## orthorhombic Ru3Ir (Pmm2), (010) biaxial strain, ε = +0.75%
DFT-r2SCAN results
volume per atom: 14 Å³ per atom

## GaAl3O6 (R3)
PET-OMAD-S (machine-learned potential) results
volume per atom: 9 Å³ per atom